Compound & Symmetry & Functional & Remark & top zone-centre optical mode [cm^-1] \\
\hline
Fe3Si4 & I4/mmm & GGA-PBEsol & without LO-TO splitting & 487 \\
HgZn$_2$Se$_3$ & Imm2, orthorhombic & GGA-PBEsol & without LO-TO splitting & 221 \\